Simulation summary

crystal; symmetry; functional; remark; mixing energy relative to ZrC and HfC in the Fm-3m structure [meV per atom]
ordered Hf0.5Zr0.5C; P4/mmm; PBE; doubtful: it includes the strain energy of another functional's geometry; 0.882
ordered Hf0.25Zr0.75C; Pm-3m; PBE; doubtful: it includes the strain energy of another functional's geometry; 0.697